First-principles data

r²SCAN gives the (113) face of tetragonal Pd5CuIn2 (space group P4/mmm) an E_vac − E_F of 4.57 eV. PET-MAD scaled to r2SCAN, in a cluster expansion on structures that the potential relaxed and DFT didn't gives trigonal ZrTa2C3 (space group P-3m1) (pair: Ta Zr) an order–disorder transition temperature from an MLIP-based cluster expansion scaled to DFT of 320 K, a temperature at which the structure becomes fully disordered in a machine-learning potential's cluster expansion, rescaled to DFT of 330 K, an antisite fraction at 1000 K (MLIP cluster expansion scaled to DFT) of 66.7 % and a chemical ordering energy from a cluster expansion fitted to a machine-learning potential and rescaled to DFT of 10 meV per atom. Boltzmann equation in the hybrid HSE06 gives monoclinic CdSnSbP (space group Cc) a coherence fraction κ_C/κ_L at room temperature (HSE06, BTE) of 1.00 %, a ratio of maximum to minimum directional lattice thermal conductivity at room temperature from the Boltzmann transport equation with HSE06 of 1.18, a lattice contribution to the thermal conductivity at room temperature, minimized over direction (Boltzmann equation, HSE06 hybrid functional) of 6.58 W/(m K), a phonon ⟨Γ/ω⟩ at room temperature (HSE06, BTE) of 0.90 % and a κ_l,avg (HSE06, T = 300 K) of 7.07 W/(m K). r²SCAN predicts that cubic Ag3Ge5P6 (space group I-43m) has a shear modulus of 41 GPa and an E of 103 GPa. Boltzmann equation in r2SCAN+U, with Pt's mass set to 50.9 gives tetragonal PtVO4 (space group I4_1md) (temperature: 300, mass of: Pt, mass: 50.9) (remark: without scattering by spins) a directionally averaged κ_L at room temperature from the r2SCAN+U phonon BTE with one element's mass altered of 24.84 W/(m K), a phonon thermal conductivity κ_ph in the best heat-conducting direction at room temperature with the mass of one atomic species altered (Boltzmann transport, r2SCAN with a Hubbard U correction) of 32.86 W/(m K), a smallest principal value of the lattice thermal conductivity tensor at room temperature from the Boltzmann transport equation with r²SCAN+U and a modified mass for one element of 20.83 W/(m K), a κ_L,max/κ_L,min at room temperature with the mass of one element modified (r²SCAN+U, BTE) of 1.58, a r2SCAN+U BTE mean phonon thermal conductivity κ_ph at room temperature with no isotope disorder and the mass of one element substituted of 24.87 W/(m K) and a κ_lat(300 K) along the a axis from the BTE with r2SCAN+U force constants and mass substitution on one element of 20.83 W/(m K). r²SCAN predicts that cubic Fe2MnSi (space group Fm-3m) has a ρ of 7.49 g/cm³, a decomposition energy (negative if stable) of 85 meV per atom, a crystal binding energy relative to isolated atoms of 4.49 eV atom⁻¹ and an electronic density of states at the Fermi level N(E_F) of 0.58 per eV per atom. r2SCAN+rVV10 predicts that orthorhombic NaSb3O4Cl2 (space group Amm2) has a bulk elastic modulus of 63 GPa. r²SCAN gives Zr3ZnO (space group Cmcm) a shear modulus of 82 GPa and an E of 206 GPa. As measured, Cu2SnTe3 (phase not stated) has a formation enthalpy of -118.7 kJ/mol (298 K, EMF). r²SCAN gives orthorhombic Cu2SnTe3 (space group Imm2) a heat of formation of -0.17 eV atom⁻¹. r²SCAN gives orthorhombic Dy3GaO6 (space group Cmc2_1) a κ_lat along the a axis at room temperature from the phonon Boltzmann equation in r2SCAN of 5.65 W/(m K), a b-axis κ_l at room temperature obtained by solving the BTE with the r²SCAN functional of 4.91 W/(m K), a lattice thermal conductivity κ_L in the c direction at room temperature from the phonon BTE with the r2SCAN functional of 7.29 W/(m K), a Λ_50 at room temperature (phonon BTE, r2SCAN) of 72.6 nm, an isotopically pure average lattice thermal conductivity at room temperature (r2SCAN, BTE) of 5.97 W/(m K) and a relative weight of four-phonon processes in the scattering of heat-conducting phonons at room temperature (r2SCAN Boltzmann transport) of 4.8 %. r²SCAN gives the (110) face of orthorhombic Zr2PtSi2 (space group Immm) a γ_surf of 2.05 J/m2. r²SCAN predicts that perovskite TbVO3 (space group Pnma) has a heat of formation of -3.32 eV atom⁻¹. r²SCAN gives rock-salt barium polonide a volume per atom of 46.7 Å³ per atom. Boltzmann equation in r2SCAN+U gives triclinic Cu2Ta2O7 (space group P-1) a relative contribution of phonon coherences to the lattice thermal conductivity at room temperature (BTE, r2SCAN+U) of 22.14 % and an average frequency-normalised phonon broadening at room temperature from r2SCAN+U Boltzmann transport calculations of 3.56 %. r2SCAN+rVV10 predicts that the (131) surface of Zr2Se3 (space group C2/m) has an E_vac − E_F of 3.91 eV. r²SCAN gives triclinic Hf7TiO16 (space group P-1) a volume per atom of 11.3 Å³ per atom.